DFT results

Task: estimate the DFT-HSE06 result for monoclinic V₃ScKO₅ (space group Pm, No. 6).
Answer: maximum local magnetic moment 2.18 μ_B, saturation magnetization 0.00 T and energy by which FM order is favored over the best competing order -247 meV per magnetic atom

Q: What does DFT-HSE06 give for tetragonal WMgBa₂N₄ (space group I-4, No. 82)?
A: The calculated electronic band gap is 3.2 eV.